Ba2MgOsO6 in Fm-3m, at 3 gigapascals | DFT-PBEsol | density of states within about 0.2 eV of the Fermi energy: 0.494 states/eV per atom | spin polarization P close to the Fermi level: 61.67 % | maximum spin magnetic moment on a single atom: 0.688 Bohr magnetons
Zn2Ge in Fm-3m | WC | density of states within about 0.2 eV of the Fermi energy: 0.217 states/eV per atom | avg. Fermi velocity vF: 10.32 10⁵ m/s